Crystal, System, Method, Remark, Result
clean Ge(001)-2×1, "reaction Si2Cl6(g) → Si2Cl5* + Cl* (dissociative adsorption; the two halves go to facing atoms of two dimer rows) at whichever two nearby dimer atoms give the lowest path (bare Ge and bare Ge), 2.56 nm² cell", HSE06-D3(BJ)//r2SCAN+rVV10, r2SCAN+rVV10 missed its lab check on barriers, activation barrier (from the start of the path) 0.15 eV; transition-state energy (relative to the separated reactants) -0.76 eV; reverse barrier 1.02 eV; overall barrier (largest rise from any state to a later one) 0.15 eV
α-cristobalite SiO2(101) with 4.9 single silanols per nm², "reaction O-Ni(C5H5)* + HCOOH → O-Ni(O2CH)* + CpH (co-reactant's ligand exchange; following O-H* + NiCp2 → O-Ni(C5H5)* + CpH; the grafted Ni is bonded to one O of the surface), 1.63 nm² cell", HSE06-D3(BJ)//r2SCAN+rVV10, r2SCAN+rVV10 missed its lab check on barriers; a barrierless path may exist; a higher saddle may lie on the way; a spin crossing wasn't calculated, activation barrier (from the adsorbed state) 1.29 eV; transition-state energy (relative to the separated reactants) 0.46 eV; reverse barrier (from the adsorbed products) 0.58 eV
β-Si3N4(10-10) with NH2 and NH coverages of 4.5 and 4.5 nm⁻², "etch step (*N)3SiF + HCl(g) → (*N)2SiClF + *NH (HCl breaking the Si-N back bond), cell area 1.32 nm²", HSE06-D3(BJ)//r2SCAN+rVV10 with a ωB97M-V cluster correction, r2SCAN+rVV10 missed its lab check on barriers; a higher saddle may lie on the way; a proton is already shared or passed in the adsorbed state, activation barrier (from the adsorbed state) 2.23 eV
otherwise Cl-terminated Si(001)-(2×1), "reaction Ga(CH3)3(g) → Ga(CH3)2* + CH3* (dissociative adsorption) at the two atoms of one dimer (bare Si and bare Si), cell area 2.36 nm²", r2SCAN+rVV10, this method missed its lab check on barriers; no saddle was found; the barrier from the intact adsorbed state is unknown, activation barrier (from the start of the path) 0.00 eV